According to TASK, a Si vacancy with added 2 H near the interface of SiO2 on the polar faces of 4H-SiC (interface 1 (SiO$_2$ on the silicon face, (0001), of 4H-SiC), 3.2 Å into the 4H-SiC) (remark: one site in one model; a broken-symmetry spin state; the same calculation in HSE06 missed its lab check) has a transition level above valence band of 4H-SiC (0/-1) of 1.07 eV.
According to HSE06, interstitial H near the interface of Al2O3 on 4H-SiC(0001) (4.8 Å into the 4H-SiC from interface 2, the C face, (000-1), of 4H-SiC against Al2O3, bonded to 1 C + 1 Si at charge +1, bonded to 3 Si at charge -1) (remark: one site in one model; this method missed its lab check) has a transition level above valence band of 4H-SiC (+1/-1) of 1.78 eV, a transition level below conduction band of 4H-SiC (+1/-1) of 1.36 eV, a transition level above valence band of amorphous Al2O3 (+1/-1) of 4.32 eV and a transition level below conduction band of amorphous Al2O3 (+1/-1) of 1.11 eV.